Q: What does EAM (force field) give for ZrTa [Cmmm]?
A: The average volume per atom is 20.3 Å3/atom.

Q: What does SevenNet-0+D3(BJ) (machine-learned potential) give for monoclinic HfTiO<sub>4</sub> (hafnium titanate) [Pc, No. 7]?
A: The average volume per atom is 10.8 Å3/atom.